Calculated properties

- a-InGaZnO₄ at a low density of 4.75 g/cm³, Ga atom (bonded to 4 O; 3.70 Å from the defect) at an O vacancy holding two H (charge +2; as one H on metal and a hydroxyl; the missing O was bonded to 1 In, 1 Ga and 1 Zn; nearest metals Ga at 1.8 Å, In at 2.1 Å, Zn at 2.6 Å, Ga at 3.1 Å and Zn at 3.8 Å): LAK on r2SCAN geometries (remark: such values missed their lab check; a learned potential made the glass) gallium-71 quadrupolar coupling C_Q 21.4 MHz